Simulation summary

formula, case, functional, remark, s-projected atomic spin population (PAW sphere) [electrons], p contribution to the atom's net spin in its projector augmented-wave (PAW) sphere [electrons], d contribution to the atomic spin moment inside the PAW sphere [electrons]
amorphous InGaZnO₄ with a low mass density of 4.75 g cm⁻³, "In atom (neighbours O at 2.06, 2.11, 2.11, 2.20 and 2.23 Å; nearest metal Ga at 3.02 Å; 2.31 Å from the defect) at an O vacancy (charge +1; the missing O was bonded to 2 In and 1 Ga; nearest metals Ga at 1.7 Å, In at 2.3 Å, In at 2.3 Å, Ga at 3.3 Å and Zn at 3.3 Å)", r2SCAN, a learned potential made the glass; this form is never the stable one in HSE06, 0.009, 0.001, 0.001